Li2VF4 (space group Imma, No. 74) / r²SCAN+U / hole mass (along c): 44 m_e
Sr3ScBi3 (space group C2/m, No. 12) / r²SCAN+rVV10 / hole mass (along b): 0.37 m_e / hole mass (at 12° from a): 0.69 m_e / hole mass (at 12° from the normal to the ab plane): 1.3 m_e
Tl3Mg2NiF9 (space group P-3m1) / r²SCAN+U / hole mass (in the ab plane): 1.9 m_e / hole mass (along c): 1.9 m_e
Rb2MnBr4 (space group I4/mmm, No. 139) / r²SCAN+U+rVV10 / hole mass (in the ab plane): 4.2 m_e / hole mass (along c): 2.0 m_e